* trigonal CdHgZnS<sub>3</sub> (space group P3m1), strained +4.5% in shear between [1-100] and [11-20]: HSE06@PBE calculated smallest direct gap 1.432 eV